DFT results

[r2SCAN meta-GGA] Ta₂MoO₈ in Cmm2, under +4.5% shear between [010] and [001]: shear stress = 2.478 GPa